Simulation summary

With r2SCAN+D4, we obtain for half-Heusler ThRhSb a formation energy of -1.2 eV per atom.
With r2SCAN, we obtain for Ca₂PtPb (P4/mmm, No. 123) a formation energy of -0.8 eV per atom.
With BEEF-vdW, we obtain for Os₂Pt₂Ag (P3̄m1, No. 164) a formation energy of 0.0 eV per atom.
With HSE06+D3, we obtain for ZrClF (R3̄m, No. 166) a formation energy of -2.4 eV per atom.
With r2SCAN+rVV10, we obtain for RbSnBrCl2 (Pnma) a formation energy of -1.6 eV per atom.
Calculations on Ba₂GaSbO₆ (Fm3̄m, No. 225) with r2SCAN+rVV10 yield a formation energy of -2.5 eV per atom.
With r2SCAN, we obtain for NbFeSi (Pnma, No. 62) a formation energy of -0.6 eV per atom.
Calculations on calcium peroxide (C2/c, No. 15) with r2SCAN+rVV10 yield a formation energy of -2.2 eV per atom. As measured, CaO2 (I4/mmm) has a formation enthalpy of -652.7 kJ/mol (298 K).
Calculations on BaSc₅Ru₄ (P4/nmm, No. 129) with r2SCAN yield a formation energy of -0.5 eV per atom.
With PBE, we obtain for RhBi₂ (Fm3̄m, No. 225) a formation energy of -0.1 eV per atom.
With r2SCAN, we obtain for BaAgBi (P6₃/mmc, No. 194) a formation energy of -0.8 eV per atom.
Calculations on nickel diarsenide (Pbca, No. 61) with r2SCAN yield a formation energy of -0.3 eV per atom.
Calculations on NaSi3BO8 (P-1) with PBEsol yield a formation energy of -2.7 eV per atom.
Calculations on BaIrAl (P4/nmm, No. 129) with r2SCAN+rVV10 yield a formation energy of -0.6 eV per atom.
With r2SCAN+rVV10, we obtain for potassium germanium chloride (Pna2₁, No. 33) a formation energy of -1.5 eV per atom.
Calculations on La₄Rh₈P₉ (Cmcm, No. 63) with r2SCAN yield a formation energy of -1.2 eV per atom.